First-principles data

compound, space group, theory, remark, mixing energy relative to W2Si and Mo2Si in the P-31m structure [meV atom⁻¹]
Mo4Si3W2, C2, mBEEF, doubtful: it includes the strain energy of another functional's geometry, -8.272